Task: estimate the DFT (r2SCAN) result for hexagonal Be2Pt3Nd (space group P6/mmm) (remark: 4f moments left out).
Answer: magnetization M 0.00 μB per atom

Task: estimate the r2SCAN+rVV10 result for trigonal Bi2Mg2Ba (space group P3m1).
Answer: magnetization M 0.00 μB per atom

Q: What does hybrid DFT (HSE06) give for Hg2Ta2O7 (space group Fd-3m)?
A: The magnetization M is 0.00 μB per atom.

Task: estimate the DFT (PBEsol) result for L12 TiAl3 (space group Pm-3m).
Answer: magnetization M 0.00 μB per atom

Q: What does r2SCAN+rVV10 give for hexagonal InNi2Sb (space group P-6m2)?
A: The magnetization M is 0.00 μB per atom.

Q: What does r2SCAN+rVV10 give for tetragonal copper magnesium tin selenide (space group I-42m)?
A: The magnetization M is 0.00 μB per atom.

Q: What does r2SCAN+U give for Ca16YCu31O64 (space group P1)?
A: The magnetization M is 0.00 μB per atom.

Task: estimate the DFT (r2SCAN) result for trigonal LaGeTaO6 (space group P312).
Answer: magnetization M 0.00 μB per atom

Task: estimate the r2SCAN+rVV10 result for tetragonal Zn4Sb5I (space group I-4).
Answer: magnetization M 0.00 μB per atom

Task: estimate the DFT (r2SCAN) result for monoclinic BaSb2O4 (space group C2/m).
Answer: magnetization M 0.00 μB per atom

Task: estimate the hybrid DFT (HSE06) result for BaCuAuO4 (space group C2/c).
Answer: magnetization M 0.00 μB per atom

Task: estimate the DFT (r2SCAN) result for tetragonal Ru2Cr3Ge2 (space group P4/mmm) (remark: the magnetic order is undecided).
Answer: magnetization M 0.33 μB per atom